Computed values

Calculations on the aqueous equilibrium [Hf(H2O)8]⁴⁺ + Cl⁻ ⇌ [HfCl(H2O)7]³⁺ + H2O with ωB97M-V/C-PCM//B3LYP-D4 with no outer waters (remark: the same calculation in ωB97M-V/SMD missed its lab check) yield a log₁₀ K<sub>bind</sub> (25 °C) of 11.6.